First-principles data

* orthorhombic MoCs₂O₄ in Fddd: HSE06 formation energy per atom -2.11 eV atom⁻¹ [experimental value: MoCs2O4 (rhombic, Pnma): formation enthalpy = -1514.6 kJ/mol (298 K)]